Formula, System, Functional, Remark, Result
"freestanding HfO2 membrane with (110) faces and 12 cation layers, derived from the tetragonal P42/nmc polymorph", "clean slab, indexed to a 3.6 × 3.6 × 5.2 Å bulk cell", one-shot HSE06 on r2SCAN+rVV10 orbitals and geometries, not checked against measurements, energy of the crystal that it was cut from relative to the bulk monoclinic (P21/c) phase 155.5 meV per cation
"P42/nmc-phase HfO2 whose cation sites are 12.5% Al and whose O sites are 3.12% vacant, the vacancies compensating the dopant", "epitaxial constraint: polar phase (001), biaxial strain +2%, orientation of lowest energy for this phase, 1 SQS, Hf28Al4O62", r2SCAN+rVV10, "the tetragonal cell is distorted, and is tetragonal only on average", volume per cation site 33.67 Å³; mean in-plane stress (positive if tensile) 4.7 GPa
O vacancy near the amorphous Al2O3/amorphous SiO2 interface, "distance to interface 1 = 4.4 Å, in a-Al2O3, Al coordination number 3", TASK, one site in one model; shallow levels aren't counted; a lower structure may be missing, stable charge with the Fermi level at the VBM of amorphous Al2O3 2 e; stable charge with the Fermi level at the CBM of amorphous Al2O3 -2 e
chlorine-passivated silicon (001) 2×1 surface at +3.0% strain parallel to the surface, "reaction C (second layer) + Si (top layer) → C (top layer) + Si (second layer) (direct exchange between the top two layers; the two bonded atoms swap places directly, with no adatom or vacancy to help), periodic surface cell, 2.51 nm²", r2SCAN+rVV10, not checked against measurements, reaction energy 1.18 eV
amorphous Al2O3 sandwiched between W(110) electrodes with 6.2 additional O atoms/nm², model's only O atom bonded to three W in the amorphous Al2O3 in a stack, PBEsol on r2SCAN geometries, "atoms' shifts narrowly missed their lab check; one small model of the interface; the stack has a lower, rebuilt form; the shift's zero is unsure by a few tenths of an eV", initial-state O 1s binding-energy shift (relative to the mean line 3 to 5.5 Å from the metal in the amorphous Al2O3) 0.73 eV
gas-phase dissociative electron attachment e⁻ + ZnMe(tBu) → Zn(tBu)⁻ + CH3, -, ωB97M-V//ωB97X-D3(BJ), not checked against measurements, thermochemical threshold energy at 0 K 2.11 eV
amorphous InGaZnO4 of low density (4.75 g/cm³), "Zn atom (bonded to 4 O; 3.19 Å from the defect) at interstitial H (charge -1; as a hydroxyl; nearest metals In at 2.5 Å, Zn at 2.5 Å, In at 2.8 Å, Ga at 2.9 Å and In at 3.0 Å)", LAK on r2SCAN geometries, "such values missed their lab check; a learned potential made the glass; metals trap two of the electrons, and in HSE06 such forms are almost never as stable as charge +1; the sign means little, as η is near 1", quadrupole coupling C_Q of ⁶⁷Zn 18.1 MHz
Mn-for-Ru substitution at the Σ5 (310)[001] symmetric tilt grain boundary in RuAl of CsCl type, "replacing the least crowded ruthenium atom, one solute atom for every 0.84 nm²", DFT-r2SCAN, not checked against measurements, segregation energy from a substitutional site in bulk RuAl (negative if bound) -0.40 eV
"freestanding ZrO2 membrane with (112) faces and 8 cation layers, derived from the tetragonal P42/nmc polymorph", "planes indexed using lattice constants 3.6, 3.6, 5.2 Å, surface oxygen replaced by NH, 3 on each face of the 37 Å² cell", r2SCAN+rVV10, not checked against measurements, "surface energy (mean of both faces, relative to the crystal and free NH3 and H2O at 0 K) 3.07 J/m2; energy relative to the bulk monoclinic (P21/c) phase and free NH3 and H2O at 0 K 946.6 meV per cation; energy of the crystal that it was cut from relative to the bulk monoclinic (P21/c) phase 60.9 meV per cation; energy change from the bare film (per O replaced by NH, taking up NH3 and giving off H2O, negative if favorable) 0.868 eV"
gaseous SeCl(OtBu), -, PBE0-D3(BJ), -, Se-Cl distance (centre to ligand) 2.174 Å; Se-O distance (centre to ligand) 1.760 Å; intrinsic atomic orbital charge on the central Se 0.53 e; Bader charge on the central Se 0.81 e
Si-I, "Co_{Si}, charge -1, spin 1, about Cs symmetry, nucleus: Si with 4 Si at 2.35 to 2.36 Å, 5.93 Å from the atom with the most spin, mean of 4 alike", DFT-HSE06, the isotropic part lacks core polarization, principal ²⁹Si hyperfine value (smallest in size) -5.53 MHz; principal ²⁹Si hyperfine value (middle in size) -5.71 MHz; principal ²⁹Si hyperfine value (largest in size) -7.73 MHz
a-InGaZnO (In:Ga:Zn = 5:1:6), "In atom (neighbours O at 2.06, 2.10, 2.20 and 2.28 Å; H at 1.80 Å; nearest metal Zn at 2.97 Å; 1.8 Å from the defect) at an O vacancy holding one H (charge +1; as H on metal; the missing O was bonded to 2 In and 2 Zn; nearest metals Zn at 2.0 Å, In at 2.3 Å, Zn at 2.4 Å, In at 2.5 Å and Zn at 2.9 Å)", HSE06 on r2SCAN geometries, "such values missed their lab check, which had only other elements; a learned potential made the glass", quadrupole coupling C_Q of ¹¹⁵In -235 MHz; field-gradient asymmetry η 0.41
bare Mo(110), "Mo(CO)6 adsorbed on a full inhibitor layer of acetylacetone (enol) (bound by Hacac → C5H7O2* + ½ H2; 3.3 per nm²), less one molecule per cell,, 1.54 nm² cell", rev-vdW-DF2//r2SCAN+rVV10, not checked against measurements, molecular adsorption energy (negative if bound) -0.41 eV
CH3 adsorbed on Al-terminated θ-CuAl2(001) precovered with 2.2 acac per nm², "1.83 nm² cell, acac: acetylacetonate", RPBE//rev-vdW-DF2, "the same calculation in rev-vdW-DF2 missed its lab check on clean surfaces; the surface itself rearranges; the layer rearranges into a higher form than its reference, and a lower one may exist; the layer has a lower arrangement that the search missed; the clean surface's cell may differ in width", change in adsorption energy from the clean surface (positive if weaker) 0.66 eV
a-InGaZnO (In:Ga:Zn = 3:1:2), "Ga atom (bonded to 4 O; to 5 O without the defect; 2.33 Å from the defect) at an O vacancy holding one H (charge +1; as H on metal; the missing O was bonded to 2 In, 1 Ga and 1 Zn; nearest metals Zn at 2.0 Å, In at 2.1 Å, Ga at 2.3 Å, In at 2.5 Å and Zn at 3.2 Å)", DFT-r2SCAN, such values missed their lab check; a learned potential made the glass, quadrupole coupling C_Q of ⁷¹Ga 18.4 MHz; field-gradient asymmetry η 0.79
a-InGaZnO (In:Ga:Zn = 2:2:1), "O atom (bonded to 1 In and 2 Zn at 1.89 to 2.12 Å), pristine, quenched model 2", DFT-r2SCAN, such values missed their lab check; a learned potential made the glass, quadrupole coupling C_Q of ¹⁷O 4.65 MHz; field-gradient asymmetry η 0.53